DFT results

- otherwise H-covered Ge(110), band of the torsion of SiH bonded to Ge (mixed with the bend of H bonded to Ge and Si; one mode per cell) at the reacting site after the step SiH3* → SiH* + H2(g) (at two bonded surface atoms (Ge-SiH3 and Ge-H)), 1.4 nm² cell: PBEsol (remark: not checked against measurements; the product may have lower forms) infrared intensity (per cell, field normal to the surface) 0.3 km/mol